| formula | case | functional | remark | result |
|---|---|---|---|---|
| gaseous LaF2 | name: lanthanum difluoride | CCSD(T)//ωB97X-D3(BJ) | not checked against measurements | electron affinity at the fixed neutral geometry 1.13 eV |
| gaseous Fe(CO)4(NH3) | name: amminetetracarbonyliron | PBE0-D3(BJ)//ωB97X-D3(BJ) | not checked against measurements | electron affinity at the fixed neutral geometry 0.40 eV; vertical photodetachment energy of the anion (loosely associated fragments) 3.03 eV |
| gaseous CuMe2 | name: dimethylcopper | ωB97M-V//ωB97X-D3(BJ) | not checked against measurements; the double hybrid and the other functionals disagree | electron affinity at the fixed neutral geometry 1.31 eV; adiabatic electron affinity EA_ad 2.27 eV; vertical detachment energy of the anion 2.49 eV |
| gaseous TiCl2Br | name: bromodichlorotitanium | CCSD(T)//ωB97X-D3(BJ) | not checked against measurements | electron affinity at the fixed neutral geometry 1.68 eV; adiabatic electron affinity EA_ad 2.05 eV; vertical detachment energy of the anion 2.55 eV |
| gaseous IBr | name: iodine monobromide | CCSD(T)//ωB97X-D3(BJ) | not checked against measurements; probably a little low, as the bonds to iodine come out too short | electron affinity at the fixed neutral geometry 1.36 eV; vertical detachment energy of the anion 3.15 eV |
| gaseous MnI2 | name: manganese diiodide | r2SCAN-D4//ωB97X-D3(BJ) | not checked against measurements; probably a little low, as the bonds to iodine come out too short | electron affinity at the fixed neutral geometry 1.47 eV; vertical detachment energy of the anion 1.50 eV |
| gaseous Ni(MeCp)(OH) | name: hydroxo(methylcyclopentadienyl)nickel | r2SCAN-D4//ωB97X-D3(BJ) | not checked against measurements; the double hybrid and the other functionals disagree | electron affinity at the fixed neutral geometry 0.53 eV; adiabatic electron affinity EA_ad 0.86 eV; vertical detachment energy of the anion 1.46 eV |
| gaseous CFCl2I | name: dichlorofluoroiodomethane | PBE0-D3(BJ)//ωB97X-D3(BJ) | not checked against measurements | electron affinity at the fixed neutral geometry 0.56 eV; adiabatic electron affinity EA_ad 1.68 eV; vertical detachment energy of the anion 2.78 eV |
| gaseous IrF2(NH2) | name: amidodifluoroiridium | B2GP-PLYP-D3(BJ)//ωB97X-D3(BJ) | not checked against measurements | electron affinity at the fixed neutral geometry 0.88 eV; adiabatic electron affinity EA_ad 1.94 eV; vertical detachment energy of the anion 2.64 eV |
| gaseous MnCp | name: (cyclopentadienyl)manganese | B2GP-PLYP-D3(BJ)//ωB97X-D3(BJ) | not checked against measurements | electron affinity at the fixed neutral geometry 0.42 eV; adiabatic electron affinity EA_ad 0.76 eV; vertical detachment energy of the anion 1.21 eV |
| gaseous SnFI2 | name: fluorodiiodotin | ωB97M-V//ωB97X-D3(BJ) | not checked against measurements; probably a little low, as the bonds to iodine come out too short | electron affinity at the fixed neutral geometry 3.22 eV; vertical detachment energy of the anion 4.15 eV |
| gaseous FeBr(CO)4 | name: bromotetracarbonyliron | ωB97M-V//ωB97X-D3(BJ) | not checked against measurements; the double hybrid and the other functionals disagree | electron affinity at the fixed neutral geometry 1.65 eV; adiabatic electron affinity EA_ad 2.33 eV; vertical detachment energy of the anion 3.29 eV |